We ran r²SCAN+rVV10 on MgIn2GeN4 [#31] and found that its total magnetic moment per atom is 0.00 μ_B/atom.

When La3BiO2 (lanthanum bismuth oxide) [#139] is calculated with r²SCAN, the V/N is 23.9 A^3/atom.

We ran r²SCAN on the Li-Cu-Zn compound Li2Cu5Zn5 [#12] and found that its resistivity ρ at 300 K is 5.8 micro-ohm cm.

When BaYAgTe3 (barium yttrium silver telluride) [#63] is calculated with HSE06 with spin-orbit coupling where it matters, at 300 K, the density of states effective mass of holes calculated with the HSE06 hybrid functional is 0.36 m₀ and the electron density-of-states effective mass (HSE06) is 0.62 m₀.

We ran Boltzmann equation in r²SCAN, with Ga's mass set to 52 on GaVO4 (gallium vanadate) [#63] (temperature: 300, mass of: Ga, mass: 52.0) and found that its share of κ_lat due to interband phonon tunnelling at 300 K (r2SCAN, Boltzmann equation, mass substitution on one element) is 2.72 %, its four-phonon contribution to the total scattering rate of heat-carrying phonons at 300 K with one element's mass modified (BTE, r2SCAN) is 3.5 %, its Λ50 at 300 K (phonon BTE, r2SCAN, mass of one element changed) is 46.3 nm, its κL along a at 300 K (BTE, r2SCAN, one element's mass modified) is 16.55 W m-1 K-1, its phonon thermal conductivity along the b axis at T = 300 K from r²SCAN Boltzmann transport calculations with the mass of one atomic species modified is 12.58 W m-1 K-1 and its κph ∥ c (300 K, phonon BTE, DFT-r2SCAN, modified mass for one element) is 11.76 W m-1 K-1.

We ran Boltzmann equation in r²SCAN+U on Fe2WO6 (iron tungsten oxide) [#60] (remark: without scattering by spins) and found that its ratio of the largest to the smallest principal lattice thermal conductivity at 300 K in r2SCAN with a Hubbard U correction is 1.77, its lowest directional κL at 300 K (r²SCAN+U) is 3.51 W m-1 K-1 and its average lattice thermal conductivity at 300 K from the Boltzmann transport equation with r2SCAN+U is 4.86 W m-1 K-1.

We ran r²SCAN on the Li-Cu compound LiCu [#227] and found that its V/N is 12.5 A^3/atom.

We ran r²SCAN+rVV10 on Ta4CoAs (tantalum cobalt arsenide) [#124] and found that its mass per unit volume is 14.85 g/cc, its formation energy with respect to competing phases is 76 meV/atom, its cohesive energy of the solid is 7.23 eV atom⁻¹ and its electronic density of states at the Fermi level N(EF) is 0.38 per eV per atom.

When CdZnGe2P4 [#82] is calculated with Boltzmann equation in r²SCAN, the off-diagonal share of the lattice thermal conductivity at 300 K from r2SCAN Boltzmann transport is 0.42 %, the max-to-min anisotropy ratio of the phonon thermal conductivity at 300 K from r²SCAN BTE calculations is 1.00, the minimum principal component of κph(300 K) from the BTE at the r²SCAN level is 19.37 W m-1 K-1, the average relative linewidth ⟨Γ/ω⟩ at 300 K from the r2SCAN phonon Boltzmann equation is 0.66 % and the average κL (r2SCAN, 300 K) is 19.4 W m-1 K-1.

When LiZn2InTe4 (lithium zinc indium telluride) [#121] is calculated with HSE06+D3, the V/N is 29.0 A^3/atom.

We ran r²SCAN on gamma-TiCu [#129] and found that its r2SCAN resistivity of a square wire of width 8 nm at 300 K, including any spin-orbit correction is 27.3 micro-ohm cm, its electron transport relaxation time τtr at 300 K (Drude model, r2SCAN, incl. any SOC correction) is 14.1 fs, its phonon contribution to the electrical resistivity at 77 K (Ziman formula) is 2.31 micro-ohm cm, its plasma frequency (r2SCAN, with any SOC correction) is 4.32 eV, its (1/ρ)(dρ/dT) of the phonon-limited resistivity at 300 K in r2SCAN with any SOC correction is 0.380 % per K and its maximum-to-minimum directional resistivity ratio from r2SCAN with any spin-orbit coupling correction is 1.57.

When Ag3PS4 [Pmn21] is calculated with r²SCAN, the mass per unit volume is 4.66 g/cc, the formation energy with respect to competing phases is -21 meV/atom and the cohesive energy of the solid is 3.24 eV atom⁻¹.